DFT results

HSE06 ΔSCF on r2SCAN+rVV10 geometries predicts that a C atom (bonded to O and 2 C) of intact adsorbed hexafluoroacetylacetone (enol) on fluorine-terminated m-HfO2(001) with a bridging F density of 7.6 nm⁻² (surface concentration Γ = 0.95 nm⁻²) (remark: not checked against measurements; one of several forms of this termination; the surface is metastable, as it has a lower form; at best metastable, as a reacted form is lower) has a core-level C 1s binding-energy shift (relative to C bonded to O and 2 C in gaseous Hhfac, 1.23, 1.43 and 1.54 Å from its heavy neighbours) of -2.25 eV.